Compound & Symmetry & System & Method & Remark & Result \\
\hline
H2CuFe2As2O10 & P-1 & arsenic-site phosphorus (PAs), 1/4 substitution & WC & not the ground state; doubtful & total spin magnetic moment of the cell 18 μ_B; maximum local spin moment 4.037 μ_B \\
WMo3Se7Te & Pm & neutral molybdenum vacancy (VMo) (next to 6 Se), cell size N_atoms = 24 & DFT-LDA & doubtful & total spin magnetic moment of the cell 0.035 μ_B \\